Computed values

Calculations on the c-boron monophosphide (110) surface (d_slab = 14.4 Å) with r²SCAN yield an ionization potential of 5.7 eV.
With PBE, we obtain for the rhombohedral SnSiGe₂ (112̄0) surface [R3m, No. 160] (H-capped slab of thickness 8.3 Å) an ionization potential of 4.6 eV.
Calculations on tetragonal Al₂BP₃ [I4̄m2, No. 119] with PBE+D3 (remark: doubtful: it includes the strain energy of another functional's geometry) yield a formation energy of -0.4 eV per atom.
With PBE, we obtain for a nanosheet of tungsten(IV) sulfide (WS₂) a lattice constant a of 3.200 Å, a lattice constant b of 5.726 Å, a mean distance to the nearest neighbour of 2.428 Å, a height between the outermost atoms of 3.487 Å and a mean distance from S to its 3 nearest neighbours of 2.452 Å.
In the lab, Ag (Fm-3m) shows a mean surface energy of 1.14 J/m². With r²SCAN, we obtain for the (11-20) surface of Ag [R-3m] (4.3 Å film) a surface energy of 1.1 J/m².
Calculations on a (101̄0)-oriented surface of trigonal yttrium(III) fluoride (YF₃) [P3̄m1, No. 164] (d_slab = 6.8 Å) with PBEsol yield an electron affinity of 1.8 eV.
With PBEsol, we obtain for the trigonal Zr₃CN₂ (101̄0) surface [P3̄m1, No. 164] (d_slab = 5.6 Å) a mean distance to the nearest neighbour of 2.079 Å, a distance between the film's outermost nuclei of 4.231 Å and a shortest distance between two atoms of 2.031 Å.
Calculations on the trigonal Zn₂SeS (112̄0) surface [P3m1, No. 156] (d_slab = 7.8 Å) with PBEsol yield a surface energy of 0.4 J/m².
With PBEsol, we obtain for the L10 iron platinum (110) surface [P4/mmm, No. 123] (d_slab = 5.7 Å) a surface energy of 2.5 J/m².
With PBE, we obtain for the (110) surface of Cu3Zn [Pmmm] (8.4 Å film) (remark: doubtful) a density of states within about 0.2 eV of the Fermi level of 0.306 states/eV per atom.
Calculations on HfZrPbSiO8 [I-4m2] with mBJ yield a mean electron effective mass of 1.07 electron masses.
With SCAN, we obtain for a neutral vacancy on the platinum sublattice in orthorhombic platinum digermanide (PtGe₂) [Pnnm, No. 58] (supercell size: 24 atoms) a density of states within about 0.4 eV of the Fermi level of 0.370 states/eV per atom.
With PET-OMat-S (machine-learned potential), we obtain for neutral antisite phosphorus on the aluminum sublattice in rhombohedral GaAlP₂ [R3m, No. 160] (28-atom supercell, referenced to the pure elements) a formation energy of 3.0 eV.
Calculations on a (110)-oriented surface of tetragonal ferric antimonate (FeSbO₄) [I4₁md, No. 109] (d_slab = 9.4 Å) with PBE yield an electron affinity of 6.0 eV.
Calculations on monoclinic Ga₄Al₃Sb₇ [Cm, No. 8] with r²SCAN yield a calculated widest gap near the Fermi level of 0.997 eV and a calculated gap between filled and empty levels of 0.997 eV.
With r²SCAN, we obtain for the hexagonal PtPdSi (101̄0) surface [P6̄2m, No. 189] (d_slab = 22.4 Å) (remark: doubtful: it includes the strain energy of another functional's geometry) a surface energy of 1.7 J/m².